First-principles data

* amorphous HfO2 with 6.7 OH per nm², reaction O-H* + ZrCl4 → O-ZrCl3* + HCl at a full inhibitor layer of butanethiol (bound by BuSH + OH* → C4H9S* + H2O; 3.3 per nm²), less one molecule per cell,, 1.19 nm² cell: HSE06-D3(BJ)//r²SCAN+rVV10 (remark: not checked against measurements; an unconfirmed saddle; one patch of a glass that a learned potential made) TS energy relative to separated reactants -0.86 eV, activation barrier from the adsorbed state 1.07 eV, increase in TS energy caused by the inhibitor, relative to the uninhibited surface, each at its best site 1.00 eV